Simulation summary

formula & space group & system & theory & remark & result \\
\hline
cubic ZrC & Fm-3m, No. 225 & vacancy-assisted Fe migration, Zr sublattice, paired with V_Zr, rich limits at the elemental references or the onset of spontaneous vacancy formation, other compounds not considered & optB86b-vdW on r2SCAN geometries & the same calculation in r2SCAN missed its lab check; a lower path may be missing; diffusion in real samples may be far faster & activation energy of diffusion with equilibrium vacancies (Zr-rich) 9.99 eV; activation energy of diffusion with equilibrium vacancies (C-rich) 8.80 eV \\
alpha-Al2O3 & R-3c & Ca on Al's site next to N on O's site, charge 0 & DFT-r2SCAN & such values missed their lab check & initial-state O 1s binding-energy shift from the perfect crystal (one atom 3.2 Å from the defect's centre) -0.08 eV; initial-state O 1s binding-energy shift from the perfect crystal (one atom 3.4 Å from the defect's centre, the lower in value of 2 sorts there) -0.73 eV; initial-state O 1s binding-energy shift from the perfect crystal (one atom 3.4 Å from the defect's centre, the higher in value of 2 sorts there) -0.01 eV; initial-state O 1s binding-energy shift from the perfect crystal (one atom 4.1 Å from the defect's centre) 0.54 eV \\
4H-SiC & P63mc & Cl on C's site next to P on Si's site, 4H polytype, charge -1, spin 1/2, on the hexagonal site of C and the quasi-cubic site of Si, about C1 symmetry, nucleus: P with 3 C at 1.80 to 1.81 Å and 3 Si at 2.47 to 2.48 Å, part of the defect, 4.19 Å from the atom with the most spin & DD-PBE0 on HSE06 geometries & - & net spin on the atom (in its Voronoi cell) 0.004 electrons \\
non-crystalline In–Ga–Zn oxide with [In]:[Ga]:[Zn] = 2:3:1 & - & In atom (bonded to 4 O and 1 H; to 5 O without the defect; 1.96 Å from the defect) at interstitial H (charge -1; as H on metal; nearest metals Ga at 1.6 Å, In at 2.0 Å, Zn at 3.0 Å, Ga at 3.1 Å and In at 3.5 Å) & HSE06 on r2SCAN geometries & such values missed their lab check, which had only other elements; a learned potential made the glass; usually not the lowest form at this charge; includes a lasting rearrangement of the glass & quadrupole coupling C_Q of ¹¹⁵In 266 MHz \\
Hf-doped Mo(111) (one substitutional dopant, site 2.5 Å below the surface) & - & - & rev-vdW-DF2 & this method missed its lab check on pure metals & substitution energy (Hf taken from solid Hf, Mo returned to solid Mo) -0.06 eV; segregation energy (from the like site 5.2 Å deep, negative if this site is favored) 0.10 eV \\
amorphous InGaZnO$_4$ surface with OH at an areal density of 6.9 nm⁻² & - & O atom (in C4H11O3Si; bonded to C and Si) of the adsorbed product of the step O-Si(OEt)3* + H2O → O-Si(OH)(OEt)2* + EtOH (earlier: Si(OEt)4 binds at O-H and loses OEt as EtOH), adsorption density 0.86 nm⁻² & r2SCAN ΔSCF on r2SCAN+rVV10 geometries & its lab check passed, but had no case like this; one small patch, and a learned potential made the glass; the surface is metastable, as it has a lower form; the product may have lower forms & core-level O 1s binding energy (from the vacuum level of the adsorbate-free surface, calibrated to one measured line) 536.42 eV; core-level O 1s binding-energy shift (relative to the substrate's own line) 1.88 eV; initial-state part of the O 1s shift (relative to the substrate's own line) 0.03 eV; final-state (screening) part of the O 1s shift (relative to the substrate's own line) 1.85 eV \\
CHCO(ads) → CH(ads) + CO(ads) on Ir(100) & - & - & harmonic transition-state theory on optB88-vdW//rev-vdW-DF2 & the same calculation in rev-vdW-DF2 missed its lab check on barriers & log10 of the forward rate constant in s⁻¹ (200 °C) 8.7; log10 of the forward rate constant in s⁻¹ (300 °C) 9.5; log10 of the forward rate constant in s⁻¹ (400 °C) 10.1; log10 of the backward rate constant in s⁻¹ (300 °C, per site at unit coverages) -2.6 \\
HfZrO4 & Pc & Ga on Hf's site next to Y on Zr's site, polar orthorhombic phase, Hf and Zr in alternate (001) planes, charge -1, spin 1/2, about C1 symmetry, nucleus: O with 2 Hf at 2.03 to 2.23 Å and 1 Zr at 2.18 Å, 2.51 Å from the atom with the most spin & DD-PBE0 on HSE06 geometries & this charge is never the stable one & isotropic ¹⁷O hyperfine coupling a -20.3 MHz; axial ¹⁷O hyperfine coupling b (A∥ = a + 2b) -20.4 MHz; net spin on the atom (in its Voronoi cell) 0.119 electrons \\
GaN(0001) with a 3/4 ratio of F to top-layer Ga, after replacement of 2.9 N per nm² with 3 F per N & - & reaction N(surface) + 3 HF(g) → 3 F(surface) + NH3(g), surface unit cell of 1.05 nm² & r2SCAN+rVV10 & not checked against measurements; a rebuilt layer, which a real surface needn't reach; the polar slab has an unscreened field & mean reaction energy (from zero up to this coverage) -3.07 eV; mean reaction energy (from 1.9 per nm² up to this coverage) -3.13 eV \\
isolated W adatom on Ru(0001) with 25% Pd in the top layer & - & - & DFT-PBEsol & the same calculation in r2SCAN+rVV10 missed its lab check on metal adatoms; the added element's arrangement is assumed & adsorption energy from the free atom (negative if bound) -7.773 eV \\
tetragonal TaAs & I4$_1$md, No. 109 & freestanding (001) thin film (t = 1.17 nm), asymmetric slab of 8 atomic layers, ordered O adlayer (8.4 atoms/nm²) on the Ta-terminated top surface, 300 K, transport along the lower-conductivity in-plane <100> direction & PBEsol on rescaled r2SCAN geometries & not checked against measurements & ballistic conductance per width 4.74 G₀/nm; ballistic conductance per cross-sectional area 0.315 ×10¹⁵ S/m²; ratio to the bulk's ballistic conductance per area 7.78; ratio to the bulk's conductivity (at the same constant relaxation time) 7.16 \\
wurtzite AlN & - & vacancy-B pair (V$_\text{N}$–B$_\text{Al}$), total spin moment of 0 μB in the +3 charge state and 1 μB in the +2 charge state & DD-r2SCAN & such values missed their lab check & vertical emission energy if radiative (electron capture at charge +3) 3.49 eV; vertical photoionization energy (electron release from charge +2) 6.21 eV; vertical emission energy if radiative (hole capture at charge +2) 0.44 eV; vertical photoionization energy (hole release from charge +3) 3.16 eV \\